[PBEsol] Ta2W3C5 (Amm2, No. 38), neutral missing C atom (site 3 of 3), 30-atom cell, μi = μi(pure element): defect formation energy = 1.58 eV
[r2SCAN+D4] CuCd2GaS4 (Cm, No. 8), neutral antisite Cu on the Ga sublattice, 32-atom cell, μi = μi(pure element): defect formation energy = 1.63 eV
[PBEsol+D3(BJ)] NaBa4B3N6 (Im-3m, No. 229), neutral antisite Na on the Ba sublattice, 28-atom cell, μi = μi(pure element) (remark: doubtful: it includes the strain energy of another functional's geometry): defect formation energy = 3.44 eV
[MACE-MPA-0 (machine-learned potential)] Mg14GaSn (P-6m2, No. 187), neutral N at an interstitial site, 32-atom cell, μi = μi(pure element): defect formation energy = -1.42 eV
[MS-PBEl] In3Ga3As4Sb2 (Pm, No. 6), neutral missing Ga atom (site 3 of 3), 24-atom cell, μi = μi(pure element) (remark: doubtful: it includes the strain energy of another functional's geometry): defect formation energy = 1.79 eV
[MACE-MPA-0 (machine-learned potential)] ordered ScP0.5As0.5 (P4/mmm, No. 123), neutral H at an interstitial site, 32-atom cell, μi = μi(pure element): defect formation energy = 0.65 eV
[mBEEF] Ba3PtAs4 (Immm, No. 71), neutral He at an interstitial site, 40-atom cell, μi = μi(pure element) (remark: doubtful: it includes the strain energy of another functional's geometry): defect formation energy = 0.30 eV
[HSE06] TiSn3S6Se2 (R-3m, No. 166), neutral antisite Se on the Sn sublattice, 24-atom cell, μi = μi(pure element) (remark: doubtful: it includes the strain energy of another functional's geometry): defect formation energy = 2.32 eV
[rev-vdW-DF2] In7As5Sb2 (Cm, No. 8), neutral missing In atom (site 4 of 7), 42-atom cell, μi = μi(pure element) (remark: doubtful: it includes the strain energy of another functional's geometry): defect formation energy = 1.00 eV
[LDA] Sc4PAsSb2 (P2/m), neutral As interstitial, 32-atom cell, from the pure elements (remark: doubtful: it includes the strain energy of another functional's geometry): defect formation energy = 1.41 eV
[r2SCAN-L] TiGeO4 (I41md), neutral Ge vacancy, 48-atom cell, from the pure elements (remark: doubtful: it includes the strain energy of another functional's geometry): defect formation energy = 10.12 eV
[SevenNet-0 (machine-learned potential)] GdBiO3 (Cm, No. 8), neutral missing Gd atom, 30-atom cell, μi = μi(pure element): defect formation energy = 10.68 eV